Calculated properties

[transition-state theory on rev-vdW-DF2//r2SCAN+rVV10] amorphous HfO2 with 6.7 OH/nm², HfCl4 adsorbed on a full inhibitor layer of ethanol (bound by EtOH + OH* → C2H5O* + H2O; 5.9 per nm²), less one molecule per cell,, A = 1.19 nm² per cell (remark: not checked against measurements; it binds more strongly between the inhibitors; one patch of a glass that a learned potential made; rates may be too high at low temperature; with estimated vibrations): Ea(molecular desorption, 250 °C) in the Arrhenius rate law = 0.40 eV, log10(k_des/s⁻¹) for molecular desorption at 150 °C = 11.6, log10(k_des/s⁻¹) for molecular desorption at 250 °C = 12.6
[CCSD(T)//ωB97X-D3(BJ)] the gas-phase dissociative ionization e⁻ + NH2 → NH + H⁺ + 2 e⁻ (remark: not checked against measurements): reaction threshold energy from thermochemistry at 0 K = 17.54 eV
[HSE06 on r2SCAN geometries] non-crystalline In-Ga oxide of metal composition In:Ga = 1:2, O atom (bonded to 3 In and 1 Ga; 3.49 Å from the defect) at interstitial H (charge -1; as a hydroxyl; nearest metals Ga at 2.3 Å, Ga at 2.6 Å, Ga at 2.7 Å, In at 2.8 Å and Ga at 3.1 Å) (remark: such values missed their lab check; a learned potential made the glass; metals trap two of the electrons, and in HSE06 such forms are almost never as stable as charge +1; includes a lasting rearrangement of the glass): ¹⁷O C_Q = 2.76 MHz
[detailed balance with unit sticking on optB88-vdW//rev-vdW-DF2] Co(0001) with adsorbed Co(CO)3(NO) (remark: the same calculation in rev-vdW-DF2 missed its lab check on binding energies; a ligand is bound by another atom than usual; some starts fell apart, so it may be short-lived): base-10 logarithm of the desorption rate constant in s⁻¹ at 200 °C = -9.7, base-10 logarithm of the desorption rate constant in s⁻¹ at 300 °C = -4.6, base-10 logarithm of the desorption rate constant in s⁻¹ at 400 °C = -1.1
[r2SCAN+rVV10] adsorbate-free Mo(110), Ta atom (in Cl3Ta; bonded to 3 Cl, and to 4 Mo of the surface) of reacted TaCl5 (split into Cl3Ta (on Mo) and 2 × Cl (on Mo)), coverage = 0.89/nm2 (remark: other products may be lower): minimum bond distance r_min(Ta–Cl) = 2.32 angstrom, maximum bond distance r_max(Ta–Cl) = 2.47 angstrom, shortest adsorbate–surface Ta–Mo distance = 2.68 angstrom, longest adsorbate–surface Ta–Mo bond = 3.04 angstrom, z − z(top heavy atom of the adsorbate-free surface) = 2.2 angstrom
[optB88-vdW//r2SCAN+rVV10] bare TiN(100) surface, bis(ethylcyclopentadienyl)ruthenium adsorbed on a full inhibitor layer of 1,2,4-triazole (bound by triazole → C2H2N3* + ½ H2; 5.6 per nm²), A = 1.78 nm² per cell (remark: not checked against measurements): energy of molecular adsorption, with negative values meaning bound = -1.19 eV
[DD-RSH-CAM + a hydrogenic model with r2SCAN's band mass] AlAs4In3 [P-43m], Sn dopant on an Al site (SnAl), atomically ordered alloy (remark: spin-orbit coupling matters here, and is left out; this method missed its lab check): (0/+1) charge transition level above the VBM = 1.15 eV, donor ionization energy (0/+1) = 0.00 eV
[r2SCAN+rVV10] Pca2₁ ZrO2 with Ca on 3.12% and Nb on 6.25% of the cation sites, σ = 0, Zr29Nb2CaO64 SQS (one configuration), monodomain, direction 1 = longest axis, direction 3 = +P defined from the fluorite structure (remark: not checked against measurements): C11 = 360 GPa, C22 = 376 GPa, C33 = 363 GPa, C23 = 122 GPa, C13 = 105 GPa, C12 = 139 GPa
[transition-state theory on r2SCAN+rVV10] amorphous SiO2 with 4.1 OH/nm², bis(ethylcyclopentadienyl)ruthenium adsorbed on a full inhibitor layer of (3-aminopropyl)triethoxysilane (bound by APTES + H* → SiC7H18NO2* + C2H6O; 1.4 per nm²), less one molecule per cell,, cell footprint 1.45 nm², gas pressure set to 10 Pa (remark: not checked against measurements; one patch of a glass that a learned potential made; the slab has a lower form; with estimated vibrations): log10(θ) at adsorption-desorption equilibrium for the intact molecule, 250 °C, reactions ignored = -3.6
[HSE06 hybrid DFT] ZrBe2 [P6/mmm], r2SCAN structure (remark: the lattice has imaginary phonons at 295 K in one or more functionals): ρλ along the a axis at constant λ = 12.0 ×10⁻¹⁶ Ω m², product of bulk resistivity and electron mean free path for current along c, with constant mean free path = 7.13 ×10⁻¹⁶ Ω m², resistivity-mean free path product ρλ in the constant-λ approximation (from the orientationally averaged conductivity) = 9.77 ×10⁻¹⁶ Ω m²
[unimolecular rate theory on CCSD(T)//PBE0-D3(BJ)] gaseous POF3, partial pressure 10 Pa in 100 Pa of N2 (remark: the same calculation in ωB97M-V missed its lab check on main-group rates; the fastest channel needs a change of spin, so may be far slower): lg(k_upper / s⁻¹) at 100 °C, one-step unimolecular decomposition, sum over channels = -58.6, lg(k_upper / s⁻¹) at 200 °C, one-step unimolecular decomposition, sum over channels = -42.9, lg(k_upper / s⁻¹) at 300 °C, one-step unimolecular decomposition, sum over channels = -32.8, lg(k_upper / s⁻¹) at 400 °C, one-step unimolecular decomposition, sum over channels = -25.8
[ωB97M-V//ωB97X-D3(BJ)] gas-phase dissociation Zr(NH2)2(NMe2)2⁻ → Zr(NH2)2(NMe2) + NMe2⁻ (remark: not checked against measurements; more diffuse functions might bind the anion more; the ion is at best metastable): E_diss at 0 K = 2.75 eV